Simulation summary

With r²SCAN, we obtain for tetragonal CrFe$_{2}$Pt (No. 139) a reflectance at a wavelength of 450 nm of 57 %, a reflectance at a wavelength of 550 nm of 57 %, a reflectance at a wavelength of 633 nm of 58 % and a reflectance at a wavelength of 650 nm of 58 %.

Calculations on tetragonal Ni$_{2}$IrAu (No. 123) with r²SCAN yield a density of states at the Fermi level with spin-orbit coupling of 0.95 per eV per atom.